{"formula": "potassium thallium vanadium selenide (K2TlVSe4)", "sg": "I-42m, No. 121", "xc": "r2SCAN meta-GGA", "hole mass (harmonic mean over directions) [m_e]": 0.999}
{"formula": "barium thallium antimonide (BaTlSb)", "sg": "P63mc, No. 186", "xc": "HISS", "calculated smallest direct gap [eV]": 1.518}
{"formula": "RuSb", "sg": "Pnma", "case": "(010) surface, 3.8 Å film", "xc": "HSE06 hybrid DFT", "calculated band gap [eV]": 0.00, "experiment": "bulk RuSb (Pnma): band gap 0 eV (a metal, no gap)"}
{"formula": "Hf3TiPd2 intermetallic", "sg": "P4mm, No. 99", "xc": "HSEsol", "density of states within about 0.2 eV of the Fermi level [states/eV per atom]": 0.496}